Simulation summary

Calculations on ZnNbN (Cm) with r2SCAN meta-GGA yield an enthalpy of formation of -0.83 eV atom⁻¹.
Calculations on NiBi2S5 (P-1, triclinic) with r²SCAN+rVV10 yield an enthalpy of formation of -0.36 eV atom⁻¹.